Simulation summary

| Crystal | Space group | Case | Functional | Remark | Result |
|---|---|---|---|---|---|
| Sc2GeTe4 | Fd-3m | - | DFT-HSE06 | - | volume per atom 32.4 Å^3/atom |
| triclinic CuAg$_{3}$Hg$_{2}$Si$_{2}$S$_{8}$ | P1 | at 0.5 gigapascals | DFT-r2SCAN | - | electron band mass 0.20 m_e |
| tetragonal TiMnS$_{8}$ | P422 | - | r2SCAN+rVV10 | doubtful: it includes the strain energy of another functional's geometry | formation energy -0.47 eV atom⁻¹ |
| scheelite-type SrMoO$_{4}$ | I4$_{1}$/a | at 16 gigapascals | DFT-HSE06 | doubtful: two programs disagree under PBEsol | hole effective mass (harmonic mean over directions) 2.154 m_e |
| triclinic C$_{6}$H$_{8}$Al$_{2}$O$_{4}$ | P$\bar{1}$ | uniaxial ε_[001] = +2%, ε$_{⊥}$ = 0 | r2SCAN+D3(BJ) | - | calculated lowest direct bandgap 3.736 eV |
| Nb3MoRu2 | P4/mmm | +1% biaxial strain in the (001) plane | DFT-r2SCAN | - | out-of-plane strain ε$_{⊥}$ for the (001) orientation -0.795 % |
| monoclinic ordered Rb$_{0.5}$Na$_{0.5}$PbSb$_{0.25}$As$_{0.75}$ | Cm | biaxially strained by +1% in the (001) plane | DFT-PBEsol | - | E$_{strained}$ − E$_{unstrained}$ 0.849 meV atom⁻¹; average in-plane normal stress (+ tensile, − compressive) 0.413 GPa |
| trigonal CoAu$_{2}$Cu$_{3}$Sn$_{6}$ | P3m1 | - | SCAN | - | electronic DOS in a window of about ±0.4 eV centered on the Fermi energy 0.406 states/eV per atom |
| tetragonal Li$_{2}$BaAsP | I4mm | - | SCAN0 | - | calculated lowest direct bandgap 1.886 eV |
| trigonal TiVCSi | P$\bar{3}$m1 | uniaxially strained by -0.8% along [0001] | DFT-r2SCAN | - | electronic DOS in a window of about ±0.2 eV centered on the Fermi energy 0.424 states/eV per atom; E$_{strained}$ − E$_{unstrained}$ 0.600 meV atom⁻¹; uniaxial stress σ (positive in tension) -2.345 GPa |
| tetragonal Fe$_{6}$In$_{2}$N | P4/mmm | - | DFT (LDA) | doubtful: it includes the strain energy of another functional's geometry | formation energy -0.05 eV atom⁻¹ |
| tetragonal CoMn$_{3}$ | P4/nmm | - | HISS | - | calculated band gap E$_{g}$ 0.00 eV |
| triclinic ordered ZnSiAs$_{0.5}$PSb$_{0.5}$ | P1 | - | DFT-PBEsol | - | calculated lowest direct bandgap 0.727 eV |
| tetragonal YCu$_{4}$Al$_{2}$ | I4/mmm | biaxially strained by -3.6% in the (001) plane | PET-MAD-S 1.6 (machine-learned potential) | - | E$_{strained}$ − E$_{unstrained}$ 36.40 meV atom⁻¹; average in-plane normal stress (+ tensile, − compressive) -11.80 GPa |
| hexagonal KSrGeO$_{3}$F | P$\bar{6}$m2 | - | DFT-PBEsol | - | electron band mass 0.51 m_e |
| monoclinic ordered CdSe$_{0.125}$S$_{0.375}$Te$_{0.5}$ | C2 | - | r2SCANh | - | calculated band gap E$_{g}$ 1.65 eV |